| crystal | system | method | remark | Zn 2p core-level shift (CLS) from the mean Zn binding energy in the pristine film [eV] |
|---|---|---|---|---|
| amorphous form of InGaZnO$_4$ | Zn atom (with a share of the trapped electrons; neighbours O at 1.94, 2.14 and 2.19 Å; nearest metal In at 2.58 Å; 3.68 Å from the defect) at interstitial H (charge -1; as a hydroxyl; nearest metals Ga at 2.5 Å, Ga at 2.5 Å, Zn at 2.6 Å, Zn at 3.0 Å and In at 3.3 Å) | r2SCAN ΔSCF | not checked against measurements; a learned potential made the glass; it may ionize in a larger cell; metals trap two of the electrons, and in HSE06 such forms are almost never as stable as charge +1; includes a lasting rearrangement of the glass; without the cell's charged background, about 0.2 eV higher per unit of positive charge | -0.40 |